D019 WIr₃ (P6₃/mmc), Fe_Ir, 1 in 18
functional: MS1
remark: doubtful: it includes the strain energy of another functional's geometry
substitution energy: 0.20 eV

CsCaInBr6 (P312), Rb substituting for Cs, 1 in 6
functional: GGA-PBEsol
substitution energy: 0.19 eV